DFT results

formula & symmetry & case & theory & result & measured \\
\hline
MgCu4Zn3 & P4/mmm & - & r2SCAN & EFG Vzz (Mg) -0.14 ×10²¹ V/m²; (Vxx − Vyy)/Vzz at the Mg site 0.00; Mg quadrupolar coupling constant CQ (absolute value) 0.671 MHz; Mg NQR frequency ν_NQR (highest line) 0.201 MHz; EFG Vzz (Cu) 0.59 ×10²¹ V/m²; (Vxx − Vyy)/Vzz at the Cu site 0.80 & - \\
orthorhombic Rh2GeSb & Pmc2_1 & - & r2SCAN & N(EF) including spin-orbit coupling 0.15 per eV per atom & - \\
tetragonal FeRuIr6 & P4/mmm & - & r2SCAN & net spin moment 0.00 μB per atom & - \\
trigonal Cs2NaAlBr6 & P-3m1 & - & r2SCAN + SOC & spin splitting ΔEVB 0.00 meV; valence-band spin-splitting constant 0.00 eV Å; spin-splitting energy ΔE (CB) 0.00 meV; k-linear conduction-band spin-splitting coefficient 0.00 eV Å & - \\
monoclinic LaFeN3 & C2/m & - & r2SCAN & mean Fe spin moment together with the spin it induces in its surroundings 1.22 μB & - \\
cubic Mn7Co & Im-3m & - & r2SCAN & avg. Bader vol. (Mn) 13.8 Å3; avg. Bader vol. (Co) 14.8 Å3 & - \\
tetragonal triuranium disilicide & P4/mbm & - & r2SCAN & formation energy per atom -0.27 eV/atom & formation enthalpy -40.8 kcal/mol, or -0.354 eV/atom (298 K) \\
orthorhombic K2Mo2O5(SeO3)2 & Pnma & - & r2SCAN & electron effective mass me* along the b direction 3.1 m_e; me* along c 7.9 m_e; electron effective mass along [100] 14 m_e & - \\
tetragonal CsRb2CdCl5 & I4/mcm & - & HSE06 & calculated E_gap 4.84 eV & - \\
rhombohedral Na3Ca3ReO8 & R-3m & - & r2SCAN & energy separation between the two highest valence bands 0.00 eV & - \\
α-vanadium oxysulfate & - & - & r2SCAN+U+rVV10 & effective density of states at the valence band edge at 300 K 3.2e+20 per cm³; energy offset ΔE to the next same-spin valence band 0.00 eV; E_VBM − E_VBM(opposite spin) 1.34 eV & - \\
tetragonal MoGeSi & P4/nmm & - & r2SCAN & volume-normalized absorption cross section of a small nanosphere in water (400–700 nm) 4.3 μm²/μm³; volume-normalized absorption cross section of a small nanosphere in water (700–1350 nm) 2.2 μm²/μm³ & - \\
Pd2Pt6Al & P42/mnm & - & r2SCAN & nearest-neighbour bond length d(Pd–Pt) 2.71 Å; nearest-neighbour bond length d(Pt–Al) 2.72 Å & - \\
monoclinic C4H11N2O6P & P2_1 & - & r2SCAN+rVV10 shifted to the HSE06 gap & direct optical absorption onset E_onset at 1 μm⁻¹ 6.59 eV; calculated E_onset − Eg 0.03 eV; direct optical absorption onset E_onset at 10 μm⁻¹ 6.66 eV; linear absorption coefficient (direct transitions, 589 nm) 0.00 per μm; ideal solar cell efficiency for a 0.5 μm thick absorber with direct absorption only 0.0 % & - \\
orthorhombic NbRhSi & Pnma & - & r2SCAN & unscreened Drude plasma frequency ħω_p 1.77 eV; minimum principal-axis bare plasma energy ħω_p,min 1.66 eV; lowest volume plasmon energy Ep 21.96 eV; percentage of solar radiation absorbed by an opaque slab 43 %; luminous transmittance of a 10 nm thick film 18 %; spectral width of the indefinite-permittivity range 0.00 eV & - \\
rhombohedral Zn6Ga12Sn & R-3m & - & r2SCAN & shortest Ga–Ga bond length 2.62 Å; nearest-neighbour bond length d(Zn–Ga) 2.64 Å; nearest-neighbour bond length d(Ga–Sn) 2.78 Å & - \\
hexagonal EuCoOS & P6_3mc & Eu-151 Moessbauer spectrometry & r2SCAN & Eu Mössbauer isomer shift with respect to EuF3 -7.6 mm/s & - \\
monoclinic Fe2Si2O7 & P2_1/c & - & r2SCAN+U & volume per atom 15.1 Å³/atom & - \\
YMgFe & C2/m & - & r2SCAN & shortest Fe–Fe bond length 2.36 Å; nearest-neighbour bond length d(Mg–Fe) 2.70 Å; nearest-neighbour bond length d(Y–Fe) 2.92 Å & - \\
monoclinic Sc2Zr4In3N3 & C2/c & - & r2SCAN & mean net atomic charge of Sc from Bader analysis 1.56 e; mean net atomic charge of Zr from Bader analysis 1.50 e; mean net atomic charge of In from Bader analysis -1.04 e; mean net atomic charge of N from Bader analysis -2.01 e & - \\
orthorhombic Tl2MnCrS4 & Fddd & - & r2SCAN+rVV10 & CBM effective mass 1.50 m_e & - \\
monoclinic Mg2PdGa2 & C2/m & - & r2SCAN & elastic tensor component C46 5.8 GPa & - \\
orthorhombic Sr7Sn3N2 & Cmmm & - & r2SCAN & product of resistivity and electron mean free path along the least favourable axis 520 ×10⁻¹⁶ Ω m² & - \\
V2Co3Pt & Cmmm & - & r2SCAN & volume per atom 12.2 Å³/atom & - \\
La2MnRh3Ge4 & P-4m2 & - & r2SCAN & elastic tensor component C11 193 GPa; elastic tensor component C12 81.4 GPa; elastic tensor component C13 85.9 GPa; elastic tensor component C33 155 GPa; elastic tensor component C44 75.0 GPa; elastic tensor component C66 75.3 GPa & - \\
orthorhombic Cr5O12 & Pbcn & - & r2SCAN+U & volume per atom 11.9 Å³/atom & - \\
NaUCl5 & C2/c & - & r2SCAN+U & formation energy per atom -2.06 eV/atom & - \\
monoclinic K3NaPa2Te6 & C2/m & - & r2SCAN+rVV10 & nearest-neighbour bond length d(Pa–Te) 3.10 Å; nearest-neighbour bond length d(Na–Te) 3.25 Å; nearest-neighbour bond length d(K–Te) 3.42 Å & - \\
monoclinic titanium(II) chloride & Pc & - & r2SCAN+U+rVV10 & volume per atom 21.7 Å³/atom & - \\
Sr3PaTi2O9 & P-3m1 & - & r2SCAN & volume per atom 13.6 Å³/atom & - \\
La8RuRhPt2 & P2/m & - & r2SCAN & formation energy per atom -0.64 eV/atom & - \\
tetragonal CaInMo2O8 & I-4 & - & r2SCAN+U & occupation n_2p per O atom 4.9; band center ε_2p − E_VBM of occupied O states -4.26 eV & - \\